With DFT-LDA, we obtain for Ca10CuAg [I4/mmm] (-2.4% biaxial strain in the (110) plane) a volume of 32.2 Å³/atom. Calculations on AgInC4N4 [P-43m] with GGA-PBEsol yield a volume of 25.4 Å³/atom. With PET-OMat-S+D3(BJ) (machine-learned potential), we obtain for Cu2CdSiSe4 [I-42m] a volume of 22.1 Å³/atom. Calculations on GeSi2 [I-4m2] (-2.4% uniaxial strain parallel to [001]) with DFT-LDA yield a volume of 20.3 Å³/atom. With GGA-PBEsol, we obtain for Mg2AuN [R3m] a volume of 14.2 Å³/atom. Calculations on HfSi2O6 [Cm] with MACE-MPA-0 (machine-learned potential) yield a volume of 9.9 Å³/atom. Calculations on Sn4GePb3 [Pmm2] with r²SCAN yield a volume of 36.0 Å³/atom. With PET-OMat-S (machine-learned potential), we obtain for Hf2Pt3 [I4/mmm] a volume of 17.9 Å³/atom. Calculations on VTaRh6 [P4/mmm] with r2SCAN+SOC yield a volume of 14.0 Å³/atom. With r²SCAN, we obtain for Li2TlPBr6 [R-3] a volume of 30.1 Å³/atom. With r²SCAN, we obtain for CuSi2P3 [Imm2] (ε_biax = -3% in the (100) plane) a volume of 17.1 Å³/atom. With r2SCAN+SOC, we obtain for NaCaLaF6 [P3] (ε_biax = -2% in the (0001) plane) a volume of 12.9 Å³/atom.